When LaAu [Cmcm, no. 63] is calculated with r2SCAN, the dω/dP of the highest-frequency phonon is 3.1 cm-1/GPa, the Grüneisen parameter of the highest-frequency mode is 1.80, the γ_min for phonon modes with ω ≥ 50 cm-1 is 1.1 and the K0 is 70 GPa.
When Mn5CrO8 [C2/m, no. 12] is calculated with r2SCAN+U, the dω/dP of the highest-frequency phonon is 4.1 cm-1/GPa, the Grüneisen parameter of the highest-frequency mode is 1.02, the γ_min for phonon modes with ω ≥ 50 cm-1 is -0.5 and the K0 is 160 GPa.